H_i defect in amorphous In-Ga-Sn oxide, cation ratio In:Ga:Sn = 4:1:1, N = 155 atoms, sample 4, E_F − E_CBM = 0, with respect to ½H₂ by HSE06 (remark: a learned potential made the glass; not checked against measurements; includes a lasting rearrangement of the glass) → defect formation energy at the lowest-energy site (q = -1, OH beside two trapped electrons) 0.52 eV
tungsten disulfide in P6₃/mmc, hexagonal, 2H polytype, [2-1-10] uniaxial tension, all other stress components zero by r²SCAN+rVV10 → true tensile stress at 1% strain 2.32 GPa, true tensile stress at 2.5% strain 5.48 GPa, true tensile stress at 5% strain 9.93 GPa, true tensile stress at 7.5% strain 13.6 GPa, true tensile stress at 10% strain 16.4 GPa, true tensile stress at 12.5% strain 18.6 GPa